Computed values

We ran GGA-PBEsol on MnU (space group Fd-3m) and found that its formation enthalpy is 0.0 eV/atom. When Ba2O4Si (space group I4/mmm) is calculated with r²SCAN0, the total magnetic moment per atom is 0.0 Bohr magnetons per atom. We ran Meep, on r²SCAN on Fe2Rh5Si (space group P4/mmm) and found that its wire grid polarizer contrast ratio at 365 nm is 32.2 dB and its wire grid polarizer transmission (365 nm) is 69 %. We ran r²SCAN on ordered Cu2Sn0.5Ge0.5 (space group Cmcm) and found that its total magnetic moment per atom is 0.0 Bohr magnetons per atom. When a Br4Li2Sr(101) slab (space group Pnma) is calculated with r²SCAN, the specific surface energy is 0.2 J/m^2. We ran GGA-PBEsol on Au7Cu3 (space group P4/mmm) and found that its mass density is 16.99 g/cm³ and its D(EF) is 0.30 per eV per atom. When La2NiO6Ti (space group P2_1/c) is calculated with Boltzmann equation in r²SCAN+U (remark: without scattering by spins), the r2SCAN+U Boltzmann-transport phonon thermal conductivity anisotropy factor (highest/lowest direction) at T = 300 K is 1.20, the κ_lat along the lowest-conductivity axis (T = 300 K, BTE, r²SCAN+U) is 3.77 W/m-K, the directionally averaged κL at 300 K (BTE, r2SCAN+U) is 4.23 W/m-K and the orientationally averaged lattice contribution to the thermal conductivity for a crystallite size of 50 nm at 300 K (DFT+U, r2SCAN functional) is 2.2 W/m-K. When B3Fe5 (space group I4/mcm) is calculated with GGA-PBEsol, the average phonon-limited current spin polarization is 22 %, the maximum current spin polarization in any direction (electron–phonon scattering only) is 22 %, the magnitude of the mean phonon-limited current spin polarization is 22 % and the electron-phonon resistivity at 300 K along the direction of highest conductivity is 43.81 μΩ cm.